LaP2 (space group Cc), Ba substituting for La (site 3 of 4), 1 in 8 | r2SCAN meta-GGA | substitution energy 2.00 eV
Se4 Sr5 Te1 (space group I4/m, no. 87), point defect Sb_Se, substitution level 1/16 | HSE06 hybrid DFT | substitution energy 3.46 eV
Al6 C3 N2 (space group R-3m, no. 166), point defect Cr_Al (next to 3 C), substitution level 1/18 | DFT (PBEsol) (remark: doubtful) | substitution energy 1.44 eV
NbWAlC (space group P-3m1), Hg substituting for Al, 1 in 8 | HSE06 hybrid DFT | substitution energy 1.18 eV
orthorhombic SrSnO3 (space group Pnma, no. 62), point defect Lu_Sr, substitution level 1/8 | DFT (PBEsol) | substitution energy -0.35 eV
SrCo2Ga3 (space group Cmcm), Ni substituting for Co, 1 in 8 | r2SCAN meta-GGA (remark: doubtful: a missing or small moment may come from starting with too little spin, or none) | substitution energy -0.65 eV
Ta2GaC MAX phase (space group P63/mmc), W substituting for Ta, 1 in 16 | mBEEF (remark: doubtful: it includes the strain energy of another functional's geometry) | substitution energy 1.24 eV
TiCu2Al (space group Fm-3m), Cr substituting for Ti, 1 in 8 | DFT-LDA (remark: doubtful: it includes the strain energy of another functional's geometry) | substitution energy 1.94 eV
As3 Ga1 In2 (space group Pm, no. 6), point defect C_As (site 3 of 6), substitution level 1/12 | r²SCAN+SOC (remark: doubtful: it includes the strain energy of another functional's geometry) | substitution energy 3.19 eV
Br5 Cl1 Cs2 Ir1 (space group I4mm, no. 107), point defect Sb_Ir, substitution level 1/4 | DFT (PBEsol) | substitution energy -1.42 eV
Ag4 Ca1 Sr3 (space group P4/mmm, no. 123), point defect Pb_Ag, substitution level 1/16 | HSE06 hybrid DFT | substitution energy -1.05 eV
In5GaSe6 (space group P3m1), Pb substituting for In (site 2 of 5), 1 in 20 | DFT-LDA (remark: doubtful: it includes the strain energy of another functional's geometry) | substitution energy 1.33 eV
Be1 Cd1 Se2 (space group I-42d, no. 122), point defect B_Be, substitution level 1/8 | r2SCAN meta-GGA | substitution energy 3.81 eV
RhSn2 (space group I4/mcm), Ir substituting for Rh, 1 in 8 | r²SCAN+SOC | substitution energy 0.54 eV
LaPd (space group Pnma), Au substituting for Pd, 1 in 16 | optPBE-vdW (remark: doubtful: it includes the strain energy of another functional's geometry) | substitution energy -0.04 eV
Hf1 N6 Ti1 Zr4 (space group P3m1, no. 156), point defect Sn_Zr (site 1 of 4), substitution level 1/16 | optB88-vdW (remark: doubtful: it includes the strain energy of another functional's geometry) | substitution energy 7.27 eV
Ag2 S1 Sn1 Te3 Zn1 (space group Cm, no. 8), point defect Bi_Te (site 2 of 2), substitution level 1/12 | rev-vdW-DF2 (remark: doubtful: it includes the strain energy of another functional's geometry) | substitution energy 0.62 eV
Ag3 P1 S4 (space group Pmn21, no. 31), point defect Ir_P, substitution level 1/4 | r²SCAN+SOC | substitution energy 1.66 eV
Co2B (space group I4/mcm), Na substituting for Co, 1 in 16 | HSE06 hybrid DFT (remark: doubtful: the cell isn't fully relaxed) | substitution energy 2.36 eV
Ga2SiTe (space group I-42d), Ge substituting for Si, 1 in 8 | HSE06 hybrid DFT | substitution energy -0.18 eV
Be2 S4 Se3 Zn5 (space group R3m, no. 160), point defect Sb_Se (site 1 of 3), substitution level 1/9 | r2SCAN meta-GGA | substitution energy 3.06 eV
Ni2 Si2 Zr1 (space group I4/mmm, no. 139), point defect Ti_Zr, substitution level 1/5 | AM05 (remark: doubtful: it includes the strain energy of another functional's geometry) | substitution energy 1.09 eV
Sr3Sc4O9 (space group R3), Cd substituting for Sc (site 2 of 4), 1 in 8 | PET-OMat-S (machine-learned potential) | substitution energy 7.30 eV
Sb4 Se1 Te5 (space group R3m, no. 160), point defect Ge_Sb (site 2 of 4), substitution level 1/16 | optB88-vdW (remark: doubtful: it includes the strain energy of another functional's geometry) | substitution energy 0.12 eV
InGaPAs (space group Pmm2), N substituting for P (next to 2 Ga and 2 In), 1 in 8 | HSE06 hybrid DFT (remark: doubtful: it includes the strain energy of another functional's geometry) | substitution energy 1.54 eV
cryolite-type Na3ScF6, point defect Se_F (site 1 of 3), substitution level 1/24 | DFT (PBEsol) | substitution energy 6.29 eV
As1 In4 P3 (space group I212121, no. 24), point defect Ge_As, substitution level 1/4 | GAM (remark: doubtful: it includes the strain energy of another functional's geometry) | substitution energy 1.46 eV
Mg3 Pb4 S3 Se4 (space group Cm, no. 8), point defect Cl_Se (site 4 of 4), substitution level 1/12 | N12 (remark: doubtful: it includes the strain energy of another functional's geometry) | substitution energy -0.41 eV
AuAg2In (space group I4/mmm), Ni substituting for Ag, 1 in 18 | r2SCAN meta-GGA | substitution energy 0.46 eV
Ba2 Ga3 In1 Mg4 (space group P-4m2, no. 115), point defect Li_Mg (site 2 of 3), substitution level 1/16 | DFT-LDA (remark: doubtful: it includes the strain energy of another functional's geometry) | substitution energy 0.42 eV
O7 Se1 Te2, substitutional vanadium impurity at the tellurium site in a sheet, substitution level 1/8 | mBEEF (remark: doubtful: it includes the strain energy of another functional's geometry) | substitution energy -3.49 eV
Ga3 Hf3 Sb3 Ti7 (space group P-62m, no. 189), point defect Ge_Sb, substitution level 1/6 | vdW-DF3-opt1 | substitution energy -0.59 eV